Task: estimate the r²SCAN molecular dynamics result for the recoil ejection of CuCl from the surface of Cl-modified Cu(100) (7.9 Cl nm⁻² added to the bare surface) (kick along the outward normal to the group CuCl as a whole with ligands that it shared with its neighbours, which has 8 Cu-Cu, 1 Cu-Cl and 3 Cl-Cu bonds to the surface and whose Cu lies 1.66 Å below the highest atom, 1.01 nm² cell at 0 K, one trajectory after a recoil of 6.533 eV).
Answer: sum of the sphere-projected local magnetic moments on the CuCl at 129.41 fs 0.00 μ_B, sum of the sphere-projected local magnetic moments on the CuCl at 154.88 fs 0.00 μ_B, sum of the sphere-projected local magnetic moments on the CuCl at 179.69 fs 0.00 μ_B, sum of the sphere-projected local magnetic moments on the CuCl at 212.71 fs 0.00 μ_B and sum of the sphere-projected local magnetic moments on the CuCl at 257.17 fs 0.00 μ_B